According to r2SCAN, an extra Al atom in amorphous CaMgSi2O6 (charge 0, mean over cells' lowest sites) (remark: this method missed its lab check; a learned potential made the glass; charge or spin leaves the guest in some cells) has a first-neighbour distance of the Al atom of 1.71 Å.
According to r2SCAN, an extra Al atom in organosilicate glass (SiCOH) with two methyl groups to three Si (charge +2, mean over cells' lowest sites) (remark: this method missed its lab check; the glass is a bond-switching model) has a first-neighbour distance of the Al atom of 1.90 Å.